Computed values

| crystal | space group | system | functional | remark | result | measured |
|---|---|---|---|---|---|---|
| hexagonal GaS | P-6m2 | (0001) plane strained biaxially by +3% | PBE+D3(BJ) | doubtful | mean electronic relative permittivity 6.763; long-wavelength refractive index (mean over directions) 2.601 | unstrained GaS (P63/mmc): refractive index = 2.715 (at 633 nm); unstrained GaS (hexagonal, P63/mmc): electronic permittivity = 5.3 (along c) |
| orthorhombic In₂GaTl₂Sb₅ | Imm2 | - | PBE | - | formation energy 0.0 eV per atom | - |
| TaS₂ | - | sheet | PET-OMAD-S (machine-learned potential) | - | mean in-plane Young's modulus of the sheet 87.11 N/m | - |
| monoclinic HfSSe | P2/m | -0.5% strain applied along the [001] axis | PBE+D3(BJ) | - | volume 23 Å³ per atom | - |